Computed values

RPBE predicts that CuGeAsSe (11-20) in R3m (remark: on (11−20), C next to Ge, O to As) has a barrier to splitting gaseous CO2 in RPBE of 2.052 eV, a transition-state energy for splitting CO2 in RPBE of 2.05 eV and an energy of CO2's fragments side by side in RPBE of 1.99 eV.
RPBE predicts that Ni4Co5 (301) in I4/mmm (remark: on (301), C next to Ni, O to Co) has a barrier to splitting gaseous CO2 in RPBE of 0.775 eV and a transition-state energy for splitting CO2 in RPBE of 0.77 eV.
RPBE predicts that Cd5Sc (010) in Cmmm (remark: on (010), C next to Cd, O to Cd and Sc) has a barrier to splitting gaseous CO2 in RPBE of 1.397 eV.
RPBE gives Ga2Ho (10-11) in P6/mmm (remark: on (10−11), with the saddle 0.32 eV below the gas) a barrier to splitting gaseous CO2 in RPBE of 0.00 eV.
RPBE gives the (210) surface of RbZn11 in I41/amd (remark: on the second side of (210), C next to Zn, O to Rb and Zn) a barrier to splitting gaseous CO2 in RPBE of 0.844 eV, a transition-state energy for splitting CO2 in RPBE of 0.84 eV and an energy of CO2's fragments side by side in RPBE of 0.69 eV.
RPBE predicts that Mg6Cu16Si7-type Ni16Zr6Ge7 (110) (remark: on the Zr2Ni8Ge3 side of (110)) has a barrier to splitting gaseous CO2 in RPBE of 0.00 eV.
RPBE gives Ni2TmGe2 (001) in I4/mmm (remark: on the Tm side of (001), with the saddle 0.78 eV below the gas) a barrier to splitting gaseous CO2 in RPBE of 0.00 eV.